| Crystal | Symmetry | Method | ε″ (interband, 3 eV) | ε″ (interband, 5 eV) |
|---|---|---|---|---|
| BaPtAl₄ | Pmma | r²SCAN | 17 | 5.8 |